Simulation summary

Task: estimate the HSE06 result for the potassium erbium sulfide KErS2 (R-3m) (remark: 4f levels left out).
Answer: theoretical band gap 3.25 eV

Task: estimate the HSE06 result for rock-salt YSb (Fm-3m).
Answer: theoretical band gap 0.00 eV

Task: estimate the r²SCAN+rVV10 result for the copper tungsten chloride CuWCl6 (R3).
Answer: theoretical band gap 0.06 eV

Q: What does HSE06 give for half-Heusler TiCoSb (F-43m)?
A: The theoretical band gap is 1.41 eV.

Q: What does r2SCAN give for KOH·2H2O (Pmm2)?
A: The theoretical band gap is 4.86 eV.

Q: What does HSEsol give for Na3Ba2SrP3 (P-62m)?
A: The theoretical band gap is 0.85 eV.

Q: What does HSE06 give for rock salt CoO?
A: The theoretical band gap is 3.60 eV.

Q: What does r2SCAN give for the rubidium copper scandium fluoride Rb2CuScF6 (Fm-3m)?
A: The theoretical band gap is 1.97 eV.